r²SCAN gives CaMgPt4 in F-43m a 5d orbital population per Pt atom (occupied states) of 9.1 and an E_F-referenced center of mass of the occupied Pt 5d partial DOS of -3.40 eV.

r2SCAN+rVV10 predicts that Mg3InBi in Cmcm has a 5s orbital population per In atom (occupied states) of 1.5, an E_F-referenced center of mass of the occupied In 5s partial DOS of -5.55 eV, a 5p orbital population per In atom (occupied states) of 2.9, an E_F-referenced center of mass of the occupied In 5p partial DOS of -3.00 eV, a 6s orbital population per Bi atom (occupied states) of 1.9 and an E_F-referenced center of mass of the occupied Bi 6s partial DOS of -11.30 eV.

r2SCAN+rVV10 gives RbTl2TcBr8 in P2/m a 4p orbital population per Rb atom (occupied states) of 6.0, an occupied Rb 4p band center relative to the valence band maximum of -10.22 eV, a 6s orbital population per Tl atom (occupied states) of 1.8, an occupied Tl 6s band center relative to the valence band maximum of -4.21 eV, a 6p orbital population per Tl atom (occupied states) of 1.0 and a 4d orbital population per Tc atom (occupied states) of 5.4.

r2SCAN+rVV10 gives CrSbS4 in C2/m a 3d orbital population per Cr atom (occupied states) of 4.7, an occupied Cr 3d band center relative to the valence band maximum of -2.00 eV, a 5s orbital population per Sb atom (occupied states) of 1.4, an occupied Sb 5s band center relative to the valence band maximum of -10.31 eV, a 5p orbital population per Sb atom (occupied states) of 2.4 and a 3p orbital population per S atom (occupied states) of 4.5.

r2SCAN+U+rVV10 gives Co3Si2O5(OH)4 in P31m a 3d orbital population per Co atom (occupied states) of 7.2, an occupied Co 3d band center relative to the valence band maximum of -2.31 eV, a 1s orbital population per H atom (occupied states) of 0.3, an occupied H 1s band center relative to the valence band maximum of -7.10 eV, a 3p orbital population per Si atom (occupied states) of 0.9 and an occupied Si 3p band center relative to the valence band maximum of -6.80 eV.

r²SCAN gives Sr2ScTaS6 in P21/c a 3d orbital population per Sc atom (occupied states) of 1.7, a 5d orbital population per Ta atom (occupied states) of 3.5, a 3p orbital population per S atom (occupied states) of 4.9 and an occupied S 3p band center relative to the valence band maximum of -2.03 eV.

r²SCAN predicts that α-LiGaO2 in R-3m has a 4s orbital population per Ga atom (occupied states) of 0.5, an occupied Ga 4s band center relative to the valence band maximum of -5.17 eV, a 4p orbital population per Ga atom (occupied states) of 0.7, an occupied Ga 4p band center relative to the valence band maximum of -3.19 eV, a 2p orbital population per O atom (occupied states) of 5.1 and an occupied O 2p band center relative to the valence band maximum of -1.94 eV.

r²SCAN gives AcVO4 in I41/amd a 2p orbital population per O atom (occupied states) of 4.8 and an occupied O 2p band center relative to the valence band maximum of -1.70 eV.

r²SCAN gives Sr2Au4In3 in Cmce a 5d orbital population per Au atom (occupied states) of 9.7, an E_F-referenced center of mass of the occupied Au 5d partial DOS of -4.74 eV, a 5s orbital population per In atom (occupied states) of 1.4, an E_F-referenced center of mass of the occupied In 5s partial DOS of -5.61 eV, a 5p orbital population per In atom (occupied states) of 2.5 and an E_F-referenced center of mass of the occupied In 5p partial DOS of -3.08 eV.

r2SCAN+rVV10 predicts that K2Mn2C12O12·2H2O in P21/c has a 3p orbital population per K atom (occupied states) of 6.0, an occupied K 3p band center relative to the valence band maximum of -13.24 eV, a 3d orbital population per Mn atom (occupied states) of 5.2, an occupied Mn 3d band center relative to the valence band maximum of -1.80 eV, a 1s orbital population per H atom (occupied states) of 0.4 and an occupied H 1s band center relative to the valence band maximum of -9.24 eV.

r²SCAN predicts that Sc6AgGa3 in P21/m has a 3d orbital population per Sc atom (occupied states) of 1.9, an E_F-referenced center of mass of the occupied Sc 3d partial DOS of -1.45 eV, a 4d orbital population per Ag atom (occupied states) of 9.7, an E_F-referenced center of mass of the occupied Ag 4d partial DOS of -5.33 eV, a 4s orbital population per Ga atom (occupied states) of 1.3 and an E_F-referenced center of mass of the occupied Ga 4s partial DOS of -6.48 eV.

r2SCAN+rVV10 gives NiAs-type scandium monotelluride a 3d orbital population per Sc atom (occupied states) of 2.0, an E_F-referenced center of mass of the occupied Sc 3d partial DOS of -2.63 eV, a 5s orbital population per Te atom (occupied states) of 1.7, an E_F-referenced center of mass of the occupied Te 5s partial DOS of -12.78 eV, a 5p orbital population per Te atom (occupied states) of 4.6 and an E_F-referenced center of mass of the occupied Te 5p partial DOS of -4.47 eV.

r2SCAN+rVV10 predicts that Tl2Ag2NpSe4 in C2/m has a 6s orbital population per Tl atom (occupied states) of 1.9, an occupied Tl 6s band center relative to the valence band maximum of -4.62 eV, a 6p orbital population per Tl atom (occupied states) of 1.0, a 4d orbital population per Ag atom (occupied states) of 9.8, an occupied Ag 4d band center relative to the valence band maximum of -3.90 eV and a 6d orbital population per Np atom (occupied states) of 2.3.

r2SCAN+U+rVV10 gives KNiAsCl6 in P312 a 3p orbital population per K atom (occupied states) of 6.0, an occupied K 3p band center relative to the valence band maximum of -11.90 eV, a 3d orbital population per Ni atom (occupied states) of 8.3, an occupied Ni 3d band center relative to the valence band maximum of -3.43 eV, a 4s orbital population per As atom (occupied states) of 2.0 and an occupied As 4s band center relative to the valence band maximum of -8.94 eV.

r²SCAN predicts that Li2AgBiF6 in R3 has a 2p orbital population per F atom (occupied states) of 5.7 and an occupied F 2p band center relative to the valence band maximum of -3.49 eV.

r²SCAN predicts that Ni2InSe2S in Cc has a 3d orbital population per Ni atom (occupied states) of 8.6, an E_F-referenced center of mass of the occupied Ni 3d partial DOS of -2.49 eV, a 5s orbital population per In atom (occupied states) of 1.1, an E_F-referenced center of mass of the occupied In 5s partial DOS of -6.93 eV, a 5p orbital population per In atom (occupied states) of 1.6 and a 4p orbital population per Se atom (occupied states) of 4.6.

r²SCAN gives Sc8CTe4S3 in R-3m a 3d orbital population per Sc atom (occupied states) of 1.9, an E_F-referenced center of mass of the occupied Sc 3d partial DOS of -2.97 eV, a 2p orbital population per C atom (occupied states) of 3.5, an E_F-referenced center of mass of the occupied C 2p partial DOS of -2.90 eV, a 5s orbital population per Te atom (occupied states) of 1.7 and an E_F-referenced center of mass of the occupied Te 5s partial DOS of -12.23 eV.

r²SCAN predicts that YAg2Sn2 in P4/nmm has a 5p orbital population per Sn atom (occupied states) of 3.1 and an E_F-referenced center of mass of the occupied Sn 5p partial DOS of -2.97 eV.

r²SCAN predicts that SrMgCuSn2 in I-4m2 has a 3d orbital population per Cu atom (occupied states) of 9.8, an E_F-referenced center of mass of the occupied Cu 3d partial DOS of -2.83 eV, a 5s orbital population per Sn atom (occupied states) of 1.6, an E_F-referenced center of mass of the occupied Sn 5s partial DOS of -7.63 eV, a 5p orbital population per Sn atom (occupied states) of 3.8 and an E_F-referenced center of mass of the occupied Sn 5p partial DOS of -2.39 eV.

r²SCAN predicts that Ag2SbTe in Amm2 has a 4d orbital population per Ag atom (occupied states) of 9.8, an E_F-referenced center of mass of the occupied Ag 4d partial DOS of -4.77 eV, a 5s orbital population per Sb atom (occupied states) of 1.8, an E_F-referenced center of mass of the occupied Sb 5s partial DOS of -9.06 eV, a 5p orbital population per Sb atom (occupied states) of 3.4 and an E_F-referenced center of mass of the occupied Sb 5p partial DOS of -3.00 eV.

r²SCAN gives La6MgAg in I4/mmm a 5d orbital population per La atom (occupied states) of 2.3, an E_F-referenced center of mass of the occupied La 5d partial DOS of -1.02 eV, a 4f orbital population per La atom (occupied states) of 0.1, an E_F-referenced center of mass of the occupied La 4f partial DOS of -0.69 eV, a 4d orbital population per Ag atom (occupied states) of 9.7 and an E_F-referenced center of mass of the occupied Ag 4d partial DOS of -4.76 eV.

r²SCAN predicts that LiBiP2O7 in P21 has a 6s orbital population per Bi atom (occupied states) of 1.9, an occupied Bi 6s band center relative to the valence band maximum of -7.65 eV, a 6p orbital population per Bi atom (occupied states) of 1.2, an occupied Bi 6p band center relative to the valence band maximum of -4.47 eV, a 3p orbital population per P atom (occupied states) of 1.1 and an occupied P 3p band center relative to the valence band maximum of -5.36 eV.

r2SCAN+rVV10 predicts that RbI4Br in P-1 has a 4p orbital population per Rb atom (occupied states) of 6.0, an occupied Rb 4p band center relative to the valence band maximum of -10.26 eV, a 5p orbital population per I atom (occupied states) of 5.1, an occupied I 5p band center relative to the valence band maximum of -1.63 eV, a 4p orbital population per Br atom (occupied states) of 5.3 and an occupied Br 4p band center relative to the valence band maximum of -1.96 eV.

r2SCAN+rVV10 gives KScGeCl6 in P-31c a 3p orbital population per K atom (occupied states) of 6.0, an occupied K 3p band center relative to the valence band maximum of -12.04 eV, a 3d orbital population per Sc atom (occupied states) of 1.5, a 4s orbital population per Ge atom (occupied states) of 2.0, an occupied Ge 4s band center relative to the valence band maximum of -5.30 eV and a 4p orbital population per Ge atom (occupied states) of 1.5.